- MoNbSe2S2 [P-6m2], bismuth atom occupying a sulfur lattice site (BiS), 5.56% Bi: r²SCAN+D3(BJ)-ATM density of states within about 0.4 eV of the Fermi level 0.381 states/eV per atom
- pyrite-type platinum diantimonide [Pa-3], gallium atom occupying an antimony lattice site (GaSb), 1 in 32: GGA-PBE density of states within about 0.4 eV of the Fermi level 0.251 states/eV per atom